Compound & Space group & Case & Theory & Remark & E$_{form}$ [eV] \\
\hline
Ti4Rh5Cu & P4/mmm & neutral Cu vacancy, 40-atom cell, from the pure elements & HSE06 & doubtful: it includes the strain energy of another functional's geometry & 1.2 \\
La$_{3}$N$_{2}$S & P-3m1 & neutral point defect $\mathrm{V_{N}}$, 24-atom supercell, referenced to the pure elements & PBEsol & - & 3.4 \\
ZrNi$_{4}$Ag & F-43m & neutral point defect $\mathrm{V_{Zr}}$, 24-atom supercell, referenced to the pure elements & r²SCAN & - & 5.1 \\
TaWS$_{4}$ & R3m & neutral point defect $\mathrm{Ta_{W}}$, 24-atom supercell, referenced to the pure elements & r2SCAN+D3(BJ) & - & -0.9 \\
La$_{2}$Rh$_{3}$Ge & R-3m & neutral point defect $\mathrm{V_{Rh}}$, 24-atom supercell, referenced to the pure elements & SevenNet-l3i5 (machine-learned potential) & - & 1.6 \\
RbIn4 & I4/mmm & neutral In vacancy (5-fold site), 25-atom cell, In-rich & HSE06 & doubtful: it includes the strain energy of another functional's geometry & 1.2 \\
MgCu$_{2}$SnSe$_{4}$ & I-42m & neutral point defect $\mathrm{Mg_{Cu}}$, 32-atom supercell, referenced to the pure elements & r²SCAN & - & -1.3 \\
HfZrBi & I4mm & neutral Zr-on-Bi antisite, 27-atom cell, from the pure elements & r²SCAN & - & 1.3 \\
AlAsSe$_{3}$ & C2/m & neutral point defect $\mathrm{V_{Se}}$ (next to 3 Al), 30-atom supercell, referenced to the pure elements & rVV10 & - & 1.6 \\
Zr4Sb2AsP & P-3m1 & neutral As vacancy, 32-atom cell, from the pure elements & HSE06 & doubtful: it includes the strain energy of another functional's geometry & 4.7 \\
MnPdNi$_{2}$ & P4/mmm & neutral point defect $\mathrm{C_{i}}$, 32-atom supercell, referenced to the pure elements & PET-OMat-S (machine-learned potential) & - & 0.4 \\
ordered Zr$_{0.5}$Ti$_{1.5}$VSi$_{3}$ & Pm & neutral point defect $\mathrm{Vac_{Ti}}$ (next to 8 Si, 2 Ti and 2 V), 24-atom supercell, referenced to the pure elements & r2SCAN+SOC & doubtful: it includes the strain energy of another functional's geometry & 2.0 \\
Hf$_{3}$Ta$_{2}$NbC$_{6}$ & P-3m1 & neutral point defect $\mathrm{Ta_{Hf}}$ (site 2 of 2), 36-atom supercell, referenced to the pure elements & PBEsol & - & 0.7 \\
RuPtAl$_{2}$ & P4/mmm & neutral point defect $\mathrm{Al_{Ru}}$, 32-atom supercell, referenced to the pure elements & WC & doubtful: it includes the strain energy of another functional's geometry & 2.1 \\
Hf$_{3}$Ta$_{2}$C$_{5}$ & C2/m & neutral point defect $\mathrm{V_{Hf}}$ (site 1 of 2), 30-atom supercell, referenced to the pure elements & r2SCAN+D3(BJ)-ATM & - & 6.5 \\
NbCo$_{4}$Ag & F-43m & neutral point defect $\mathrm{Nb_{Co}}$, 24-atom supercell, referenced to the pure elements & SevenNet-l3i5 (machine-learned potential) & - & 0.7 \\
MoVSe$_{4}$ & Pmma & neutral point defect $\mathrm{Vac_{Se}}$ (next to 1 Mo and 2 V), 24-atom supercell, referenced to the pure elements & PET-OMat-S (machine-learned potential) & doubtful: it includes the strain energy of another functional's geometry & 2.4 \\
Hf4InTe8 & R-3m & neutral In vacancy, 52-atom cell, from the pure elements & optB88-vdW & - & -0.1 \\
α-Y$_{2}$NCl$_{3}$ & - & neutral point defect $\mathrm{V_{Cl}}$ (3-fold site), 24-atom supercell, referenced to the pure elements & PBEsol & - & 4.2 \\
Ti$_{3}$TaWC$_{5}$ & R3m & neutral point defect $\mathrm{V_{Ta}}$, 40-atom supercell, referenced to the pure elements & HSE06 & doubtful: it includes the strain energy of another functional's geometry & 7.0 \\
rhombohedral KNbO$_{3}$ & R3m & neutral point defect $\mathrm{O_{i}}$, 35-atom supercell, referenced to the pure elements & LDA & doubtful: it includes the strain energy of another functional's geometry & 0.9 \\
La$_{5}$Pb$_{3}$Sb & P6$_{3}$/mcm & neutral point defect $\mathrm{V_{Sb}}$, 36-atom supercell, referenced to the pure elements & PET-OMAD-S (machine-learned potential) & - & 2.0 \\
Ag2Sn3GeTe6 & P-1 & neutral Ge-on-Te antisite (next to 2 Ag, 1 Ge and 3 Sn), 36-atom cell, from the pure elements & HSE06 & doubtful: it includes the strain energy of another functional's geometry & 1.5 \\
VRuCoNi & Pmmm & neutral Ni vacancy, 32-atom cell, from the pure elements & SevenNet-l3i5 (machine-learned potential) & - & 1.6 \\
Hf$_{4}$MoC$_{3}$N$_{2}$ & R-3m & neutral point defect $\mathrm{V_{C}}$ (next to 6 Hf), 30-atom supercell, referenced to the pure elements & HSE06 & doubtful: it includes the strain energy of another functional's geometry & 2.6 \\
Ca$_{2}$PbI$_{6}$ & P-31m & neutral point defect $\mathrm{H_{i}}$, 27-atom supercell, referenced to the pure elements & HSE06+D3(BJ) & doubtful: it includes the strain energy of another functional's geometry & 2.2 \\
RbC & Pnma & neutral point defect $\mathrm{H_{i}}$, in the rubidium-rich limit, using a cell of 32 atoms & HSE06 & - & 1.2 \\
NaSr$_{2}$LaS$_{4}$ & P2/m & neutral point defect $\mathrm{V_{S}}$ (next to 1 La, 2 Na and 3 Sr), 32-atom supercell, referenced to the pure elements & r2SCAN+D4 & - & 5.0 \\
La$_{5}$YSb$_{6}$ & C2/m & neutral point defect $\mathrm{Sb_{i}}$, 36-atom supercell, referenced to the pure elements & PBEsol & - & 2.4 \\
CaLa$_{2}$Cu$_{2}$Al$_{7}$ & C2/m & neutral point defect $\mathrm{Ca_{La}}$, 36-atom supercell, referenced to the pure elements & r²SCAN & - & 0.5 \\
MgLa3O & Pm-3m & neutral La vacancy, 40-atom cell, from the pure elements & PBEsol & doubtful & 1.9 \\
ordered Sc$_{2}$Cd$_{0.5}$Zn$_{0.5}$O$_{4}$ & F-43m & neutral point defect $\mathrm{V_{O}}$ (next to 1 Cd and 3 Sc), 28-atom supercell, referenced to the pure elements & PBEsol & - & 4.8 \\